At the rev-vdW-DF2 level, the reaction TaCp(NH)(CO)* → TaCp(CO)* + NH* on N-terminated ε-TaN(10-11) (remark: the saddle has no imaginary mode on a rigid slab; the barrier may be too low, as DFT didn't follow the whole path) shows a r(Ta···N) of the scissile bond in the transition structure of 2.64 Å, a transition-state net Bader charge of the adsorbate of -1.11 e and a zero-point energy correction to the forward activation energy of -0.03 eV.